- trigonal Sc2GaN3 in P-3m1, No. 164, neutral gallium monovacancy, simulation box of 24 atoms: DFT (LDA) (remark: doubtful) net spin magnetic moment per cell 0.124 μB, maximum spin magnetic moment on a single atom 0.014 μB
- Si4GeC3 in P-43m, neutral Ge vacancy, 64-atom cell: DFT (LDA) (remark: doubtful: the average over energy may be far from the value at the Fermi level itself, and can even change the other way) density of states within about 0.4 eV of the Fermi energy 0.056 states/eV per atom
- InAlO3 in P63/mmc: DFT-PBEsol calculated largest energy gap near the Fermi level 2.330 eV, calculated E_LUMO − E_HOMO 2.330 eV
- bcc wolfram(111) surface, slab thickness = 12.9 Å: LDA (VWN) (remark: doubtful: it includes the strain energy of another functional's geometry) surface energy per unit area 4.0 J/m^2; vs measured: W (Im-3m): mean surface energy 3 J/m²